First-principles data

## SnCs2BrClI4 (space group I4mm, no. 107), +3% biaxial strain in the (001) plane, other dimensions held
DFT-r2SCAN results
average electron effective mass: 0.41 m₀

## wurtzite AgBr
HSEsol results
calculated minimum vertical band gap: 2.239 eV
experimental value: AgBr (phase not stated): smallest direct gap 4.44 eV (4.2 K, exciton peak plus binding energy, optical absorption)